Q: What does r2SCAN linear response, Monte Carlo give for rhombohedral MnVTe₂ (R3̄m, rhombohedral) (transition: Néel)?
A: The Néel temperature from linear-response theory is 183 K.
Experimentally, Mn0.5V0.5Te (alloy, NiAs type, P63/mmc) has a Néel temperature of 205 K (neutron diffraction).

Task: estimate the r2SCAN linear response, Monte Carlo result for chalcopyrite AgFeSe₂ (transition: Néel).
Answer: Néel temperature from linear-response theory 730 K

Task: estimate the r2SCAN linear response, Monte Carlo result for alpha-MnSe (Fm-3m) (transition: Néel).
Answer: Néel temperature from linear-response theory 137 K
In experiments on it, the Néel temperature is 160 K (lower of two listed transition temperatures).